Simulation summary

amorphous SiO2 surface with OH at an areal density of 4.1 nm⁻², surface O atom (bonded to Si, and to S of the adsorbate; accepting an H bond from O; 0.9 Å below the adsorbate-free surface's top heavy atom) beside reacted SO2 (inserted into a surface Si-O bond), adsorbed at a surface density of 0.69 × 10¹⁴ per cm²
functional: r²SCAN ΔSCF on r²SCAN+rVV10 geometries
remark: its lab check passed, but had no case like this; one small patch, and a learned potential made the glass; the surface is metastable, as it has a lower form; other products may be lower
BE(O 1s) relative to E_vac of the surface prior to adsorption (single-line experimental calibration): 538.83 eV
ΔBE(O 1s) vs. the substrate peak: 0.62 eV
initial-state contribution to the O 1s core-level shift relative to the substrate peak: 1.03 eV
screening component of the substrate-referenced oxygen 1s binding-energy shift: -0.41 eV